Simulation summary

With LAK with a full core hole on r²SCAN geometries, we obtain for an O atom (neighbours Zn at 1.90 Å (which has 4 O), Zn at 1.95 Å (4 O), In at 2.09 Å (5 O), Zn at 2.09 Å (5 O); 3.29 Å from the defect) at an O vacancy (charge 0; the missing O was bonded to 1 In, 1 Ga and 1 Zn; nearest metals Ga at 1.6 Å, In at 2.4 Å, Zn at 2.5 Å, Zn at 2.8 Å and In at 3.0 Å) in amorphous InGaZnO4 generated with a cooling rate of 270 K/ps (1 eV broadening applied, energy calibrant: measured ZnO peak) (remark: such values missed their lab check; a learned potential made the glass; it may ionize in a larger cell) an O K-edge XANES onset energy at σ = 0.25 Mb of 531.63 eV, an intensity-weighted mean energy of the O K-edge absorption (528–548 eV) of 538.93 eV, a location of the 1st of 4 maxima in the O K-edge absorption cross-section of 534.3 eV, a hν at the 2nd of 4 O K-edge absorption maxima of 536.1 eV, an oxygen K-edge NEXAFS peak position (3rd peak out of 4) of 539.3 eV and an E_peak (O K-edge XAS, peak 4 of 4) of 545.2 eV.